Simulation summary

Sc3In2N5 [I4/mmm] (+3% biaxial strain in the (001) plane, other dimensions held) was studied in PBEsol, where its mean nearest-neighbour distance equals 2.258 Å, its shortest N–neighbor distance in the first coordination shell equals 2.188 Å and its maximum first-shell bond length around nitrogen equals 2.337 Å.
A 2D sheet of ordered Ga0.5Al0.5Te (biaxial strain ε∥ = -1.6%) was studied in PBEsol, where its mean nearest-neighbour distance equals 2.562 Å, its thickness between the outermost atoms equals 5.107 Å, its shortest Al–neighbor distance in the first coordination shell equals 2.474 Å and its maximum first-shell bond length around aluminum equals 2.650 Å.
trigonal ordered WTaS1.5Se2.5 [P3m1] (same cell size and shape as W2Ti2S3Se5) was studied in PBE+D3(BJ), where its mean nearest-neighbour distance equals 2.499 Å and its average of the 6 shortest interatomic distances from the Ta site equals 2.517 Å.
monoclinic HfVTi2O8 [P2] (same cell size and shape as HfZrTi2O8) was studied in PBEsol, where its mean nearest-neighbour distance equals 1.917 Å and its average of the 6 shortest interatomic distances from the V site equals 1.977 Å.
Within PBEsol, tetragonal Na3Ag2 [P4/mmm] (+1.5% shear, axes [100] and [001]) is found to have a mean nearest-neighbour distance of 3.069 Å, a shortest Ag–neighbor distance in the first coordination shell of 2.966 Å and a maximum first-shell bond length around silver of 3.163 Å.
Within PBEsol, rhombohedral ordered PbS0.6Se0.4 [R-3m] (+4.5% equibiaxial strain in (0001), other strain components zero) is found to have a mean nearest-neighbour distance of 3.070 Å, a shortest Se–neighbor distance in the first coordination shell of 3.121 Å and a maximum first-shell bond length around selenium of 3.125 Å.
Within r²SCAN+D3(BJ), HfSnSe2Te2 [Pm] (+2.4% biaxial strain in the (100) plane, other dimensions held) is found to have a mean nearest-neighbour distance of 2.751 Å, a shortest Te–neighbor distance in the first coordination shell of 2.920 Å and a maximum first-shell bond length around tellurium of 2.975 Å.
Within PBE+D3(BJ), 1T-PtSe2 (+1.5% shear, axes [1-100] and [0001]) is found to have a mean nearest-neighbour distance of 2.524 Å, a shortest Pt–neighbor distance in the first coordination shell of 2.524 Å and a maximum first-shell bond length around platinum of 2.529 Å.